* C (space group Fd-3m), As_{C}-N_{C} pair, charge +1, spin 1/2, about Cs symmetry, nucleus: C with 3 C at 1.48 to 1.49 Å, with the most spin: HSE smallest-magnitude principal value of the ¹³C hyperfine tensor 96.6 MHz, ¹³C hyperfine tensor eigenvalue with the second-largest absolute value 97.5 MHz, A(¹³C) principal value (largest in magnitude) 313 MHz, core contribution to A_iso(¹³C) -86.4 MHz
* 3C-SiC, P_{Si}-V_{Si} pair, 3C polytype, charge 0, spin 3/2, about Cs symmetry, nucleus: C with 3 Si at 1.83 to 1.84 Å, 3.38 Å from the atom with the most spin, mean of 2 alike: HSE smallest-magnitude principal value of the ¹³C hyperfine tensor 25.2 MHz, ¹³C hyperfine tensor eigenvalue with the second-largest absolute value 25.2 MHz, A(¹³C) principal value (largest in magnitude) 82.2 MHz, core contribution to A_iso(¹³C) -21.8 MHz